First-principles data

| Formula | System | Theory | Remark | Result |
|---|---|---|---|---|
| a-InGaZnO4 (low density, 5.24 g/cc) | O atom (neighbours Ga at 2.02 Å (which has 5 O), Ga at 2.08 Å (4 O), In at 2.14 Å (4 O), In at 2.24 Å (5 O)), sample 3, generated by quenching, no defect introduced, smeared by 1 eV, energy axis anchored to the peak position measured for ZnO | r2SCAN with a full core hole | not checked against measurements; a learned potential made the glass | peak cross-section of the O K-edge absorption (1st of 3 peaks) 1.28 Mb; peak cross-section of the O K-edge absorption (2nd of 3 peaks) 0.77 Mb; peak cross-section of the O K-edge absorption (3rd of 3 peaks) 0.48 Mb |
| amorphous indium gallium zinc oxide with an atomic ratio of In:Ga:Zn = 4:2:3 | O atom (neighbours Ga at 1.84 Å (which has 4 O), Zn at 1.99 Å (4 O), In at 2.22 Å (6 O), In at 2.61 Å (5 O)), sample 2, generated by quenching, no defect introduced, smeared by 1 eV, energy axis anchored to the peak position measured for ZnO | LAK with a full core hole on r2SCAN geometries | not checked against measurements; a learned potential made the glass | peak cross-section of the O K-edge absorption (1st of 2 peaks) 1.16 Mb; peak cross-section of the O K-edge absorption (2nd of 2 peaks) 1.13 Mb |
| amorphous indium gallium zinc oxide with an atomic ratio of In:Ga:Zn = 1:1:4 | O atom (neighbours Zn at 1.95 Å (which has 5 O), Zn at 2.02 Å (4 O), Zn at 2.05 Å (4 O), In at 2.09 Å (5 O)), sample 3, generated by quenching, no defect introduced, smeared by 1 eV, energy axis anchored to the peak position measured for ZnO | r2SCAN with half a core hole | not checked against measurements; a learned potential made the glass | peak cross-section of the O K-edge absorption (1st of 3 peaks) 1.21 Mb; peak cross-section of the O K-edge absorption (2nd of 3 peaks) 0.91 Mb; peak cross-section of the O K-edge absorption (3rd of 3 peaks) 0.69 Mb |
| amorphous In-Ga-Zn oxide (In:Ga:Zn = 3:1:2) | O atom (neighbours Ga at 1.90 Å (which has 4 O), Zn at 2.03 Å (4 O), Zn at 2.05 Å (4 O), In at 2.32 Å (5 O)), defect-free, quenched sample 3, 1 eV broadening, energy scale calibrated to ZnO's measured peak | r2SCAN with a full core hole | not checked against measurements; a learned potential made the glass | peak cross-section of the O K-edge absorption (the only peak) 1.21 Mb |
| amorphous In-Ga oxide (In:Ga = 3:1) | O atom (of a hydroxyl; neighbours In at 2.20 Å (which has 6 O), In at 2.27 Å (6 O), In at 2.37 Å (5 O); H at 0.977 Å; 0.98 Å from the defect) at interstitial H (charge +1; as a hydroxyl; nearest metals In at 2.5 Å, In at 2.7 Å, In at 2.7 Å, In at 2.9 Å and In at 3.2 Å), 1 eV broadening, energy scale calibrated to ZnO's measured peak | r2SCAN with half a core hole | not checked against measurements; a learned potential made the glass | peak cross-section of the O K-edge absorption (1st of 3 peaks) 1.26 Mb; peak cross-section of the O K-edge absorption (2nd of 3 peaks) 0.96 Mb; peak cross-section of the O K-edge absorption (3rd of 3 peaks) 0.52 Mb |
| a-In-Zn-O (cation ratio In:Zn = 1:1) | O atom (neighbours Zn at 2.05 Å (which has 4 O), In at 2.13 Å (5 O), In at 2.13 Å (5 O), In at 2.14 Å (6 O); 2.67 Å from the defect) at an O vacancy (charge 0; the missing O was bonded to 3 In and 1 Zn; nearest metals Zn at 1.9 Å, In at 2.1 Å, In at 2.2 Å, In at 2.7 Å and Zn at 3.3 Å), broadening width 1 eV, energies corrected to reproduce the experimental peak in ZnO | r2SCAN with a full core hole | not checked against measurements; a learned potential made the glass; the structure isn't a minimum in HSE06; it may ionize in a larger cell | peak cross-section of the O K-edge absorption (1st of 2 peaks) 1.02 Mb; peak cross-section of the O K-edge absorption (2nd of 2 peaks) 0.33 Mb |